DFT results

crystal	symmetry	system	functional	electronic density of states near the Fermi level (within about 0.2 eV) [states/eV per atom]
PdNi3Ge2Si2	Pm	-2% uniaxial strain along [100]	DFT (PBEsol)	0.307